Q: What does DFT (r2SCAN) give for O vacancy with added Se near the amorphous SiO$_2$/amorphous InGaZnO$_4$ interface (in the amorphous InGaZnO$_4$, 1.3 Å away from interface 1) (remark: one site in one model; includes a wider rearrangement of the stack; not checked against measurements)?
A: The binding energy (positive if bound) relative to a free Se atom (charge +1 before and after) is 2.72 eV and the binding energy (positive if bound) relative to a free Se atom (charge 0 before and after) is 3.38 eV.